Computed values

PBE predicts that Eu3O3Br2 (P4/nmm) has a total magnetic moment per atom of 2.38 μ_B/atom.
HSE06 gives Cs<sub>2</sub>GeI<sub>3</sub>Cl<sub>3</sub> (#160) a computed band gap E<sub>g</sub> of 1.49 eV.